With HSE06 hybrid DFT, we obtain for SnGeTeS [R3m] a theoretical band gap Eg of 0.66 eV.
With PBEsol, with HSE06's band energies, we obtain for ordered Mg₀.₅Hg₀.₅O [R-3m] (carriers: electrons) (remark: not converged) an electron mobility along the highest-mobility axis (full matrix elements) of 210 cm²/(V s), a basal-plane electron mobility (tetragonal, trigonal or hexagonal crystal) of 210 cm²/(V s), an electron mobility μe in the [001] direction of 55 cm²/(V s), a product of the electron mobility and the 3/2 power of the relative DOS effective mass of 450 cm²/(V s) and a τm (electrons) of 41 fs.
Calculations on BONH₂ [P2₁/c] with HSE06+D3 yield a formation energy from the elements of -1.19 eV/atom.
Calculations on a (20-21) slab of CrN₂ [P6₃/mmc] (no spin) with r2SCAN meta-GGA yield a surface formation energy of 2.93 J/m2.
Experimentally, TiO2 (rutile, P42/mnm) has a static permittivity of 173 (single crystal, along the principal crystal axis). With r2SCANh, we obtain for TiO₂ [Pbcn] a low-frequency dielectric constant of 195.9.
Calculations on Mg2PbAs2 [P63/mmc] with r2SCAN+rVV10 yield a formation energy from the elements of -0.50 eV/atom.
With HSE06 hybrid DFT, we obtain for Bi2S3 [P21/m] an assured HSE06 electron DOS effective mass of 0.88 m0 and a minimum vertical separation between the two lowest conduction bands near the CBM (HSE06, up to 5 eV) of 0.30 eV.
With r2SCAN meta-GGA, we obtain for PaOsGe [Pnma] a volume of 18.7 Å³/atom.
With r2SCAN+rVV10, we obtain for SnScSe₃ [R-3] a density of 5.05 g/cc and a cohesive energy (E_coh) of 4.25 eV/atom.
Calculations on a (10-10) slab of Zn₂RbSb₂ [P-3m1] with r2SCAN meta-GGA yield an E_vac − EF of 3.35 eV.
With r2SCAN+U, we obtain for Cu2Ta2Nb2O11 [C2/c] a K0 of 180 GPa.
With ensemble Monte Carlo (on r2SCAN's valleys corrected by HSE06), we obtain for InCdMgAsSe₂ [P6₃mc] an average electron transit velocity for the first 50 nm traveled in a 100 kV/cm field of 4.42 10⁷ cm/s and an electron drift velocity under an applied field of 100 kV/cm of 0.91 10⁷ cm/s.
With r2SCAN+U, we obtain for cuprite-type Ag₂O a net spin moment of 0.00 μ_B/atom.
With r2SCAN meta-GGA, we obtain for Ca3Hg3Sb4 [Cmc21] a net spin moment of 0.00 μ_B/atom.
With r2SCAN meta-GGA, we obtain for GaNb4N3 [P63/mmc] a density of 8.09 g/cc, an E_hull (compound itself excluded from the hull) of 170 meV atom⁻¹, a cohesive energy (E_coh) of 6.31 eV/atom and a DOS(EF) of 0.37 per eV per atom.
Calculations on Y₃SiC [Pm-3m] with r2SCAN meta-GGA yield a shear modulus of elasticity of 69 GPa and a modulus of elasticity of 165 GPa.